Calculated properties

Formula; Space group; Functional; Result
Ag4Zn; R-3m; r²SCAN; "zinc electric field gradient (V_zz) -2.31 ×10²¹ V/m²; EFG asymmetry parameter η at the Zn site 0.00; magnitude of the Zn quadrupole coupling constant 6.80 MHz; max. NQR freq. (Zn) 2.04 MHz"
HfTaN; C2/m; r²SCAN; "electron occupation of the 5d subshell per hafnium atom 2.8; mean energy of the filled hafnium 5d states measured from the Fermi level -2.90 eV; electron occupation of the 5d subshell per tantalum atom 3.6; mean energy of the filled tantalum 5d states measured from the Fermi level -2.86 eV; electron occupation of the 2p subshell per nitrogen atom 4.1; mean energy of the filled nitrogen 2p states measured from the Fermi level -6.24 eV"